Simulation summary

Co$_4$RuAl$_3$ in P4mm, no. 99
functional: GGA-PBEsol
ΔE$_f$: -0.23 eV atom⁻¹